Computed values

With r2SCAN+rVV10, we obtain for AlFO4Sr3 [I4/mcm, no. 140] (temperature: 300) a r2SCAN BTE lattice thermal conductivity along c at 300 K of 2.26 W/m·K.

With r²SCAN, we obtain for lutetium indium oxide (LuInO3) [R-3, no. 148] a density ρ of 8.51 g/cc, a decomposition energy (negative if stable) of 45 meV atom⁻¹ and an energy of cohesion of 5.86 eV per atom. When LuInO3 (P63cm) is measured, the density is 8.3 g/cm³.

With r²SCAN, we obtain for a (0001)-oriented surface of indium titanium nitride (InTi4N3) [P63/mmc, no. 194] a surface energy γ of 1.78 J/m^2.

Calculations on zirconium copper phosphide (Zr4CuP) [P4/mcc, no. 124] (compare: mixture) with RPBE against the same mixture relaxed again yield an energy above the competing-phase mixture (RPBE) of 64 meV atom⁻¹.

With HSE06, we obtain for gadolinium aluminum oxide (Gd4Al4O11) [Pm, no. 6] a calculated E_g of 2.41 eV.

With r²SCAN, we obtain for LaGaTe2 [P21/m] a formation energy of -1.25 eV per atom.

Calculations on MgCdO2 [Pna21] with r²SCAN yield a formation energy of -2.02 eV per atom.

With r²SCAN, we obtain for As2BaCa2O8 [R-3, no. 148] a lattice thermal conductivity along the a axis at 300 K from the Boltzmann transport equation with r2SCAN of 1.88 W/m·K, a b-axis lattice thermal conductivity at 300 K from the Boltzmann transport equation with r2SCAN of 1.88 W/m·K, a r2SCAN BTE lattice thermal conductivity along c at 300 K of 2.21 W/m·K, a mean free path above which phonons carry half of the heat at 300 K (Boltzmann transport, r²SCAN) of 6.9 nm, a r2SCAN-BTE orientationally averaged lattice thermal conductivity at 300 K in the isotopically pure limit of 2.00 W/m·K and a r2SCAN BTE 4ph share of heat-carrying phonon scattering at T = 300 K of 13.4 %.

Calculations on S4Se2Ti3 [P3m1, no. 156] with r2SCAN+rVV10 yield a bulk modulus B_0 of 40 GPa.

Calculations on zirconium niobium nitride (ZrNbN) [P4/nmm, no. 129] with r²SCAN yield a V/N of 14.4 A^3/atom.

Calculations on La4O4Se3 [Amm2, no. 38] with r2SCAN+rVV10 yield a density ρ of 6.19 g/cc, a decomposition energy (negative if stable) of -36 meV atom⁻¹ and an energy of cohesion of 6.47 eV per atom. Experimentally, it has a density of 6.19 g/cm³ (single crystal, directly measured density).

With r2SCAN+rVV10, we obtain for thortveitite-type Sc2Ge2O7 [C2/m] a net magnetic moment μ of 0.00 μ_B/atom.

With HSE06, we obtain for Al2GeS [I-42d] a HSE06 hole complexity factor of 4.2, a m_h* in the lightest direction (HSE06) of 0.64 m_e, a HSE06 hole effective mass along the heaviest direction of 0.72 m_e, a minimum vertical separation between the two highest valence bands near the VBM (HSE06) of 0.02 eV, an assured valence-band Fermi surface complexity factor N_v*K* from HSE06 of 4.2 and an assured HSE06 hole DOS effective mass of 1.60 m_e.

Calculations on yttrium zirconium nitride (Y2ZrN3) [Immm, no. 71] with r²SCAN yield a density ρ of 6.33 g/cc, a decomposition energy (negative if stable) of 14 meV atom⁻¹, an energy of cohesion of 6.68 eV per atom and a density of states at the Fermi level of 0.19 per eV per atom.

Calculations on BBiO3 [P21/c, no. 14] with HSE06 yield a calculated smallest direct band-gap energy E_g,dir of 4.48 eV.

Calculations on pyrite-type SnO2 [Pa-3] with G0W0 with the Wannier-Mott model (from r2SCAN) (remark: estimated for the indirect exciton, with the direct one at 2.92 eV, and with the binding by the Wannier-Mott model) yield a calculated G0W0+BSE optical gap of 2.81 eV. When SnO2 (P42/mnm) is measured, the band gap is 3.7 eV (n-type).

Calculations on yttrium aluminum selenide (Y3AlSe6) [Cmc21, no. 36] with HSE06 yield a calculated smallest direct band-gap energy E_g,dir of 2.62 eV.

With r2SCAN+U, we obtain for CaLaFeMoO6 [P21] (remark: without LO-TO splitting) a top zone-centre optical mode of 714 cm^-1.

Calculations on C4CaMg3O12 [R-3, no. 148] with r²SCAN yield a bulk modulus B_0 of 108 GPa.

Calculations on scandium molybdenum carbide (Sc5Mo2C7) [Cmmm, no. 65] with isotropic Eliashberg theory in r2SCAN yield a superconducting transition temperature from isotropic Eliashberg theory of 0.0 K.

Calculations on V6RhSi [Pm-3] with r2SCAN+rVV10 yield a density ρ of 6.98 g/cc, a decomposition energy (negative if stable) of 23 meV atom⁻¹, an energy of cohesion of 5.45 eV per atom and a density of states at the Fermi level of 1.13 per eV per atom.

With r²SCAN, we obtain for a (1 1 0)-oriented surface of Sc-Ag compound Sc5Ag3 [P4/mmm, no. 123] a surface energy γ of 1.23 J/m^2.

With r²SCAN, we obtain for zirconium nitride (Zr6N) [P-31m, no. 162] a line resistivity at 8 nm linewidth and 300 K (square cross-section, r2SCAN with any spin-orbit coupling correction) of 100.5 μΩ cm, a Drude relaxation time at 300 K (r2SCAN, with any spin-orbit correction) of 8.9 fs, a ρ_ph(77 K) from Ziman's formula (r2SCAN, with any SOC correction) of 13.97 μΩ cm, a plasma frequency (r2SCAN, with any SOC correction) of 2.47 eV, a temperature coefficient of the phonon-limited resistivity at 300 K (r2SCAN, with any spin-orbit correction) of 0.364 % per K and a resistivity anisotropy ρ_max/ρ_min (r2SCAN, with any spin-orbit correction) of 1.24.

With r2SCANh, we obtain for sodium oxide (Na2O) [Fm-3m, no. 225] an electronic dielectric constant of 2.70, a frequency of the lowest Γ-point optical mode of 247 cm^-1 and a maximum zone-center phonon frequency with LO-TO splitting of 461 cm^-1.